DFT results

According to HSE06 on r2SCAN geometries, an O atom (neighbours Ga at 1.81 Å (which has 3 O), Ga at 1.88 Å (4 O), Ga at 1.97 Å (5 O); 1.96 Å from the defect) at an O vacancy holding one H (charge 0; as H on metal; the missing O was bonded to 3 Ga; nearest metals Ga at 1.6 Å, Ga at 1.7 Å, Ga at 1.9 Å, Zn at 3.2 Å and Ga at 3.3 Å) in amorphous Ga-Zn oxide (Ga:Zn = 5:1) (remark: a learned potential made the glass; this form is never the stable one in HSE06) has a net s spin on the atom (in its PAW sphere) of 0.005 electrons and a net p spin on the atom (in its PAW sphere) of 0.078 electrons.

At the LAK level, RhGe4 [#152] (r2SCAN structure) shows a ballistic conductance per area (across the (0001) plane) of 0.288 ×10¹⁵ S/m², a ballistic conductance per area (across the (10-10) plane) of 0.161 ×10¹⁵ S/m², a ballistic conductance per area (across the (11-20) plane) of 0.159 ×10¹⁵ S/m² and a ballistic conductance per area (across the (10-11) plane) of 0.212 ×10¹⁵ S/m².

At the GGA-PBEsol level, Co at an Ru lattice site, (0001)⟨11-20⟩ edge dislocation, in Ru [#194] (Burgers vector 1/3⟨11-20⟩, line along ⟨1-100⟩, glide plane (0001), one defect per 9.3 Å of line) (remark: the same calculation in r2SCAN missed its lab check in other metals) shows a binding energy to the dislocation (positive if they attract) of 0.74 eV.

According to DD-PBE0 on HSE06 geometries, an As_Si-N_i pair in 4H-SiC [#186] (4H polytype, charge +1, spin 1/2, on the quasi-cubic site of Si, about C1 symmetry, nucleus: As with 4 C at 1.84 to 1.92 Å, part of the defect, 1.84 Å from the atom with the most spin) (remark: the isotropic part lacks core polarization) has an isotropic ⁷⁵As hyperfine coupling a of -69.3 MHz and an axial ⁷⁵As hyperfine coupling b (A∥ = a + 2b) of -5.23 MHz.

According to ωB97X-D3(BJ), gaseous MoO2Cl2(AsH3)⁺ (doublet, cation of: (arsine)dichlorodioxomolybdenum) has a shortest Mo-O distance (center to ligand) of 1.643 Å, a longest Mo-O distance (center to ligand) of 1.714 Å, a Mo-Cl distance (center to ligand) of 2.201 Å, a Mo-As distance of 3.752 Å, a smallest As-Mo-Cl angle of 119 degrees and a largest As-Mo-Cl angle of 121 degrees.

At the optB88-vdW//r2SCAN+rVV10 level, tetrakis(dimethylamido)hafnium adsorbed on a full inhibitor layer of acetic acid (bound by AcOH + OH* → C2H3O2* + H2O; 0.7 per nm²) on methylated amorphous SiO2 as a model for SiOCH, with 2.8 Si–CH3 nm⁻² and 1.4 OH nm⁻² (1.45 nm² cell) (remark: not checked against measurements; one patch of a glass that a learned potential made; the slab may have a lower form) shows a molecular adsorption energy (negative if bound) of -1.09 eV.

According to r2SCAN+rVV10, a free-standing Hf0.5Zr0.5O2 slab (parent phase: tetragonal P42/nmc, orientation: (101), cation layers: 5) (indexed on a 3.6 × 3.6 × 5.2 Å cell, Hf and Zr in alternate planes, with 3 H2O taken up on each face per 45 Å² cell) (remark: not checked against measurements; it may have no barrier to the lower form; sensitive to the arrangement of H; only metastable; the k-mesh can miss a band edge) has an electron affinity (from the bulk band edge, face with the higher vacuum level) of 1.69 eV and an electron affinity (from the bulk band edge, face with the lower vacuum level) of 1.39 eV.

At the LAK + Landauer transport level, the bcc Mo(110) / 3 atomic planes of Ta-terminated rock-salt TaN(111) / fcc Cu(111) junction (listed from the bottom up, matched at 10:9:12 surface cells, strained by up to 3.8%, each crystal's close-packed rows turned from the last one's by 0° then 29°) (remark: the same calculation in r2SCAN missed its lab check on sharp joins of pure metals; an idealized interface) shows a specific resistance of 2.26 fΩ m², a mean electron reflection probability (incident from the lower Mo) of 71.4 %, a mean electron reflection probability (incident from the upper Cu) of 71.5 % and a Landauer conductance per area of 0.3158 ×10¹⁵ S/m².